Calculated properties

Within r2SCAN, BaZrF6 [Fm-3m] is found to have a centroid of the occupied Ba p-projected density of states of -7.91 eV.